First-principles data

the gas-phase dissociative ionization e⁻ + FeOF → FeF + O⁺ + 2 e⁻; PBE0-D3(BJ)//ωB97X-D3(BJ) (remark: not checked against measurements; a ground state's spin is unsure); 0 K thermochemical limit for the reaction 18.10 eV
2-atom Al cluster on θ-TaN(0001) terminated by one monolayer of NH in the next N positions, minimum-energy piled-up or vertical arrangement; DFT-PBEsol (remark: an idealized termination); shortest Al-Al internuclear distance in the cluster 2.63 Å; shortest interatomic distance to N in the surface 1.91 Å; q_B(cluster) 1.63 e; total Hirshfeld spin moment of the cluster 0.0 Bohr magnetons; energy to detach the cluster from the support with its shape held frozen (positive if bound) 3.89 eV
polar dissociation of an isolated CHF=CH molecule to C₂H₂⁺ and F⁻ by electron impact, parent molecule: 2-fluorovinyl radical; ωB97M-V//ωB97X-D3(BJ) (remark: not checked against measurements); 0 K thermochemical limit for the reaction 9.80 eV
wurtzite AlN, Na incorporated on the Al sublattice; hybrid DFT (HSE06) (remark: the host's gap may be too narrow); (-1/-2) double acceptor level above the valence band 1.82 eV; (-1/-2) double acceptor level below the conduction band 3.78 eV
wurtzite AlN with Mg on 16.7% of the cation sites and Hf on 16.7% of the cation sites, (0001) film at -1% biaxial strain, one quasi-random Al32Mg8Hf8N48 cell, single domain; DFT (LDA) (remark: not checked against measurements); e33 piezoelectric coefficient 2.24 C/m²; e31 piezoelectric coefficient -0.74 C/m²; e15 piezoelectric coefficient -0.40 C/m²; piezoelectric modulus e31,f of a laterally clamped film -1.92 C/m²
m-ZrO₂, Co incorporated on the Zr sublattice, spin-polarized, total moment 5 μB at charge state +2 and 4 μB at charge state +1; hybrid DFT (HSE06) (remark: the same atoms are lower as another defect; the spin is unsure; the host also self-traps holes; such energies were too low in their lab check); vertical photoionisation energy for hole release from charge state +2 1.61 eV
Cu (#225), solute W on the (111) surface, 12.4 Å terraces separated by type-A steps on unreconstructed (557), with one W atom adsorbed at a terrace site for every 7.6 Å of step; r²SCAN+rVV10 on rescaled PBEsol geometries; local magnetic moment on W 2.7 Bohr magnetons
tetragonal (P42/nmc) Hf₀.₅Zr₀.₅O₂:Ga with Ga at a cation-site fraction of 12.5% and compensating V_O at an O-site fraction of 3.12%, fully relaxed, single Hf₁₄Zr₁₄Ga₄O₆₂ SQS; DFT-PBEsol (remark: not checked against measurements; the tetragonal cell is distorted, and is tetragonal only on average); shortest axis of the pseudocubic unit cell 5.041 Å; intermediate pseudocubic lattice constant 5.068 Å; maximum pseudocubic lattice parameter 5.135 Å